First-principles data

Calculations on an F atom (bonded to 3 Zn of the surface) of reacted F2 (split into 2 × F (on Zn)) on wurtzite ZnO(10-10) fluorinated to 11.9 F/nm² (adsorption density 0.75 nm⁻²) with r²SCAN on r²SCAN+rVV10 geometries (remark: the surface is metastable, as it has a lower form; other products may be lower) yield a Bader atomic charge q(F) in the electronic ground state of -0.75 e, a Bader charge of F with the core hole (hole charge included) of -0.04 e and an extra electrons in the adsorbate's Bader volumes with the core hole relative to the ground state (overestimate of charge transfer) of 0.28.
Calculations on a surface F atom (bonded to C of the adsorbate; 0.3 Å above the adsorbate-free surface's top heavy atom) beside reacted CF2 (turned into CF3 (with F from the slab, on Si)) on fluorine-terminated (101) surface of α-cristobalite SiO2 with 4.9 F atoms/nm² (adsorption density 0.61 nm⁻²) with r²SCAN on r²SCAN+rVV10 geometries (remark: other products may be lower) yield a Bader atomic charge q(F) in the electronic ground state of -0.65 e and a Bader charge of F with the core hole (hole charge included) of 0.07 e.
With r2SCAN, we obtain for one additional F atom incorporated in an amorphous Cu50Ta50 matrix (in one cell, at the highest saddle of the easiest endless path, with nearby atoms Cu 2.05, Ta 2.06, Cu 2.38 Å away) (remark: a learned potential made the glass) a F Bader charge of -0.80 e, an approximate partial volume of F of 13.2 Å^3 and a largest displacement magnitude among host atoms (on Cu) of 1.16 Å.
With r2SCAN, we obtain for the F–Hf complex (F_i–Hf_In) in bixbyite In2O3 in Ia-3 (charge 0, on the In site with 6 O at 2.13 to 2.23 Å, atom: F with 1 Hf at 2.10 Å, 2 In at 2.21 to 2.27 Å and 6 O at 2.35 to 2.69 Å, part of the defect) a ground-state q_Bader(F) of -0.79 e.
Calculations on an F atom (in CF; bonded to C) of reacted CF2 (split into CF (on W) and F (on W)) on uncovered (110) face of tungsten (adsorption density 0.88 nm⁻²) with r²SCAN on r²SCAN+rVV10 geometries (remark: other products may be lower) yield a Bader atomic charge q(F) in the electronic ground state of -0.66 e, a Bader charge of F with the core hole (hole charge included) of 0.00 e and an extra electrons in the adsorbate's Bader volumes with the core hole relative to the ground state (overestimate of charge transfer) of 0.78.
Calculations on an F atom (bonded to Cl, and to Mg of the surface; one of 2 alike) of intact adsorbed ClF3 on bare, unpassivated (100) MgO (adsorption density 0.71 nm⁻²) with r²SCAN on r²SCAN+rVV10 geometries (remark: at best metastable, as a reacted form is lower; less sure, as electrons probably drifted into a level that the hole pulls down) yield a Bader charge of F with the core hole (hole charge included) of 0.02 e and an extra electrons in the adsorbate's Bader volumes with the core hole relative to the ground state (overestimate of charge transfer) of 0.39.
With r2SCAN, we obtain for one additional F atom incorporated in an amorphous Ru80P20 matrix (in one cell, at the highest saddle of the easiest endless path, with nearby atoms Ru 2.00, Ru 2.12, P 2.16 Å away) (remark: a learned potential made the glass) a F Bader charge of -0.74 e, an approximate partial volume of F of 13.9 Å^3 and a largest displacement magnitude among host atoms (on P) of 1.25 Å.
With r2SCAN, we obtain for a single F atom in the ruthenium vacancy (V_Ru), shifted away from the vacancy centre, in cubic RuAl intermetallic in Pm-3m (CsCl prototype, 108 atoms in the defect-free supercell) a Bader charge on F of -0.94 e, a shortest F-Al interatomic distance of 1.96 Å, a distance of the fluorine atom from its nominal lattice position of 0.96 Å, a coordination number of F of 2, a V_rel of 2.7 Å^3 and a minimum principal value of the elastic dipole tensor Pij of 2.5 eV.
Calculations on an F atom (bonded to 3 La of the surface; F-surface La 2.46 to 2.59 Å) of reacted XeF2 (split into Xe (on La) and 2 × F (on La)) on La2O3(0001) (hexagonal phase, clean surface) (adsorption density 0.83 nm⁻²) with r²SCAN on r²SCAN+rVV10 geometries (remark: other products may be lower) yield a Bader atomic charge q(F) in the electronic ground state of -0.82 e.
Calculations on F at a vacancy trap on the Mo sublattice of orthorhombic molybdenum carbide Mo2C in Pbcn (F with 3 Mo and 1 C neighbors) with r2SCAN yield a Bader charge on F of -0.74 e and a QTAIM atomic basin volume of F of 9.6 Å^3.
Calculations on an F atom (bonded to C; F-C 1.34 Å; one of 2 alike) of intact adsorbed hexafluorobutadiene on bare Al(111) (coverage 0.91 per nm²) with r²SCAN on r²SCAN+rVV10 geometries (remark: at best metastable, as a reacted form is lower) yield a Bader atomic charge q(F) in the electronic ground state of -0.65 e, a Bader charge of F with the core hole (hole charge included) of 0.03 e and an extra electrons in the adsorbate's Bader volumes with the core hole relative to the ground state (overestimate of charge transfer) of 0.50.
Calculations on an F atom (bonded to Hf of the surface) of reacted CF2 (split into CF (on Hf and O) and F (on Hf)) on clean (-111)-oriented monoclinic HfO2 surface (adsorption density 0.76 nm⁻²) with r²SCAN on r²SCAN+rVV10 geometries (remark: other products may be lower) yield a Bader atomic charge q(F) in the electronic ground state of -0.73 e, a Bader charge of F with the core hole (hole charge included) of 0.02 e and an extra electrons in the adsorbate's Bader volumes with the core hole relative to the ground state (overestimate of charge transfer) of 0.24.
Calculations on the Se–F complex (Se_S–F_S) in 2H-MoS2 in P63/mmc (2H polytype, at the measured lattice, charge +1, atom: F with 3 Mo at 2.21 Å and 1 S at 2.80 Å, part of the defect) with r2SCAN yield a ground-state q_Bader(F) of -0.71 e.
Calculations on an added F atom (bonded to 1 Ti at 2.10 Å and 2 Zr at 2.24 to 2.29 Å; 1.9 Å into the amorphous ZrO2 from the electrode's outer plane) at F on O's site (1.9 Å into the amorphous ZrO2 from the electrode's outer plane) in a stack of amorphous ZrO2 between TiN(001) electrodes with 5.2 more O per nm² with r2SCAN (remark: one small model of the interface) yield a net atomic charge of F from Bader analysis of the ground state of -0.80 e and an occupancy gain of the atom carrying the core hole (states within about ±1 eV of EF) of 0.00.